Calculated properties

PET-MAD, on structures that it relaxed and DFT didn't predicts that the (131) surface plane of scandium nickel germanide (ScNiGe₃) (space group Cmmm, orthorhombic) (remark: on (131), with the saddle 0.60 eV below the gas) has an activation energy for dissociative chemisorption of H₂S(g) (ML potential energies and geometries) of 0.00 eV. PET-MAD, on structures that it relaxed and DFT didn't predicts that the (001) surface plane of cadmium indium telluride (Cd₂In₂Te₅) (space group C2, monoclinic) (remark: on (001), with the saddle 0.17 eV below the gas) has an activation energy for dissociative chemisorption of H₂S(g) (ML potential energies and geometries) of 0.00 eV.